Simulation summary

When unstrained MgF2 (P42/mnm) is measured, the static permittivity is 5.5. According to r²SCAN, tetragonal magnesium difluoride (+3% biaxial strain in the (110) plane, other dimensions held) has a static dielectric constant κ of 5.7.

According to BLYP, TiFeGa in I4mm has a density of states within about 0.2 eV of the Fermi energy of 0.597 states/eV per atom, a mean magnitude of the group velocity on the Fermi surface of 2.142 10⁵ m/s, a near-E_F spin polarization of 5.23 % and a maximum site-projected spin moment of 1.416 μ_B.

At the GGA-PBEsol level, Eu4MgZn3Ge4 in Imm2 shows a lowest zone-center optical phonon frequency (negative if imaginary) of -41.43 cm-1.

According to LDA, hexagonal LuKTe2 in P6_3/mmc has a formation energy from the elements of -1.33 eV/atom.